First-principles data

Formula, Symmetry, System, Theory, Theoretical E_g [eV]
CsCu2I3, "Cmcm, orthorhombic", r2SCAN+rVV10 optimized structure, CAM-B3LYP, 6.00
rhombohedral BiFeO3, R3c, -, "HSE06, corrected for spin-orbit coupling", 3.50